Simulation summary

Compound, Case, Method, Remark, Initial-state contribution to the O 1s binding energy shift from the average over O atoms in the defect-free film [eV], Initial-state O 1s core-level binding energy shift relative to the same atom in the defect-free structure [eV]
amorphous In₂O₃ (a-In₂O₃), "O atom (bonded to 4 In; 3.25 Å from the defect) at an O vacancy (charge 0; the missing O was bonded to 3 In; nearest metals In at 1.8 Å, In at 1.8 Å, In at 2.5 Å, In at 3.4 Å and In at 3.7 Å)", DFT (r2SCAN), not checked against measurements; a learned potential made the glass; with the core hole its sign may differ, 0.14, 0.04